Calculated properties

DFT-HSE06 gives MnO8Pt3 (R-3m, No. 166) a highest spin magnetic moment among all atomic sites of 3.139 μB and a median of the optical transition energies of 6.969 eV.
SCAN gives Ba2O6SnTi (P4/mmm, No. 123) (relaxed from P4/mmm) a computed energy band gap of 2.95 eV.
DFT-PBEsol predicts that Al3Co2Cu (P4/mmm, No. 123) (ε_biax = +1.5% in the (100) plane) has a DOS within ~0.2 eV of E_F of 0.425 states/eV per atom, a ΔE vs. the undeformed cell of 4.483 meV atom⁻¹ and a mean biaxial stress (tension positive) of 3.936 GPa.
DFT (LDA) predicts that GeTe4Zn2 (I-42m, No. 121) (remark: doubtful: the gap is so narrow that the bands may be crossed or inverted) has a computed direct band gap of 0.357 eV.
DFT-PBEsol gives Hf3ZrBi2As2 (P3m1) a frequency of the lowest Γ-point optical mode (negative values denote imaginary frequencies) of 68.59 cm-1.
DFT-PBEsol gives BiCl6CsMn (P312, No. 149) a frequency of the lowest Γ-point optical mode (negative values denote imaginary frequencies) of 31.09 cm-1.
RPA@r2SCAN gives AuBi2Pt (P-3m1, No. 164) a heat of formation of -0.16 eV/atom.
DFT (LDA) gives HfSSe2TaTe (C2/m, No. 12) (ε_biax = +1.6% in the (010) plane) a DOS within ~0.4 eV of E_F of 0.419 states/eV per atom.